Crystal; Space group; System; Functional; Remark; Result
Si2CN4; Aea2; interstitial B; r2SCAN with HSE06 band edges; "a lower state may be missing; a further charge may be stable"; most positive stable charge 3 e
rhombohedral BaTiO₃; R3m, no. 160; boron on the barium site; r2SCAN with HSE06 band edges; "a further charge may be stable; this method missed its lab check"; "most positive stable charge 1 e; lowest charge state that is stable 0.00 e"
zinc-blende InP; F-43m; interstitial As; DD-RSH-CAM; "a lower state may be missing; a further charge may be stable; this method missed its lab check"; most positive stable charge 3 e
GeAsSe; Pnna; interstitial Si; DD-RSH-CAM; "a further charge may be stable; a charge may not be stable; a lower state may be missing; this method missed its lab check"; most positive stable charge 4 e
B1 MgO; -; carbon on the magnesium site; HSE; -; "most positive stable charge 2 e; lowest charge state that is stable -2 e"
2H-MoSe₂; -; nitrogen interstitial; r2SCAN+rVV10 with HSE06 band edges; a lower state may be missing; "most positive stable charge 1 e; lowest charge state that is stable -1 e"
2H-WSe₂; -; gallium on the tungsten site; HSE; not checked against measurements; "most positive stable charge 0.00 e; lowest charge state that is stable -2 e"
ferroelectric LiNbO₃; -; arsenic on the niobium site; HSE; "the carriers may be the host's own; a charge may not be stable"; most positive stable charge 4 e
GaAl₇N₈; Cm, no. 8; titanium on the aluminum site, ordered alloy, Wyckoff position 4b, coordinated by 4 N at an average distance of 1.89 Å; DD-RSH-CAM; this method missed its lab check; "most positive stable charge 1 e; lowest charge state that is stable -1 e"
h-BN; P6₃/mmc, no. 194; lithium on the boron site; r2SCAN+rVV10 with HSE06 band edges; -; "most positive stable charge 0.00 e; lowest charge state that is stable -2 e"
ZnInGaO₄; R3m, no. 160; platinum on the zinc site; DD-RSH-CAM; "a further charge may be stable; the carriers may be the host's own; a charge may not be stable"; most positive stable charge 4 e
monoclinic HfO₂; -; carbon interstitial; DD-RSH-CAM; "a further charge may be stable; a lower state may be missing; this method missed its lab check"; "most positive stable charge 4 e; lowest charge state that is stable 0.00 e"
cubic perovskite SrTiO₃; -; gallium on the strontium site; HSE; this method missed its lab check; "most positive stable charge 1 e; lowest charge state that is stable -1 e"
cristobalite-like GeSe2; I-42d; Al on Ge's site; r2SCAN+rVV10 with HSE06 band edges; "a further charge may be stable; this method missed its lab check"; "most positive stable charge 0.00 e; lowest charge state that is stable -1 e"
GeSi3; P-4m2; Fe on Ge's site, an ordered alloy; DD-RSH-CAM; "a further charge may be stable; this method missed its lab check"; "most positive stable charge 0.00 e; lowest charge state that is stable -1 e"
wurtzite GaN; P6₃mc, no. 186; tungsten interstitial; r2SCAN with HSE06 band edges; "a lower state may be missing; a further charge may be stable; a charge may not be stable"; most positive stable charge 5 e
zinc-blende GaP; F-43m; Cl on P's site; HSE; a further charge may be stable; most positive stable charge 2 e
cubic BAs; F-43m; Na on B's site; DD-RSH-CAM; -; most positive stable charge 1 e
cubic Sc₂O₃; Ia-3, no. 206; phosphorus on the oxygen site; r2SCAN with HSE06 band edges; "a further charge may be stable; this method missed its lab check"; "most positive stable charge 5 e; lowest charge state that is stable -1 e"
anatase TiO2; I41/amd; interstitial Mg; r2SCAN with HSE06 band edges; "a lower state may be missing; a further charge may be stable"; "most positive stable charge 2 e; lowest charge state that is stable 0.00 e"
rhombohedral YOF; R-3m, no. 166; tantalum on the yttrium site; r2SCAN with HSE06 band edges; a further charge may be stable; most positive stable charge 2 e
wurtzite CdSe; P6₃mc, no. 186; nickel interstitial; DD-RSH-CAM; "a lower state may be missing; a further charge may be stable; this method missed its lab check"; "most positive stable charge 2 e; lowest charge state that is stable 0.00 e"
3R-MoS2; R3m; Nb on Mo's site; r2SCAN+rVV10 with HSE06 band edges; this method missed its lab check; "most positive stable charge 0.00 e; lowest charge state that is stable -1 e"
zinc-blende InSb; F-43m, no. 216; tungsten on the indium site; r2SCAN+rVV10 with HSE06 band edges; "a further charge may be stable; this method missed its lab check"; "most positive stable charge 1 e; lowest charge state that is stable 0.00 e"
rhombohedral GeTe; -; lithium on the germanium site; r2SCAN+rVV10 with HSE06 band edges; this method missed its lab check; "most positive stable charge 0.00 e; lowest charge state that is stable -1 e"
4H-SiC; -; gallium on the silicon site, 2b site, CN = 4 (C), d_avg = 1.89 Å; r2SCAN with HSE06 band edges; "a further charge may be stable; this method missed its lab check"; "most positive stable charge 0.00 e; lowest charge state that is stable -1 e"
ferroelectric LiTaO3; R3c; Cl on O's site; HSE; "a further charge may be stable; this method missed its lab check"; "most positive stable charge 1 e; lowest charge state that is stable 0.00 e"
β-Ga₂O₃; C2/m, no. 12; phosphorus on the gallium site, at the 4i position with 4 O nearest neighbours at 1.85 Å on average; HSE; a further charge may be stable; "most positive stable charge 2 e; lowest charge state that is stable 0.00 e"
Al7BN8; Cm; Ti on Al's site, an ordered alloy, on the 4b site with 4 N neighbours at a mean 1.90 Å; HSE; this method missed its lab check; most positive stable charge 1 e
zinc-blende AlP; F-43m; C on Al's site; r2SCAN with HSE06 band edges; "a further charge may be stable; this method missed its lab check"; "most positive stable charge 1 e; lowest charge state that is stable 0.00 e"
zinc-blende CdS; F-43m; Al on Cd's site; DD-RSH-CAM; "a further charge may be stable; this method missed its lab check"; "most positive stable charge 1 e; lowest charge state that is stable 0.00 e"
hexagonal La₂O₃; P-3m1, no. 164; silicon on the oxygen site, 2d site, first shell 4 × La + 3 × O, average neighbour distance 2.60 Å; r2SCAN with HSE06 band edges; a further charge may be stable; "most positive stable charge 6 e; lowest charge state that is stable -2 e"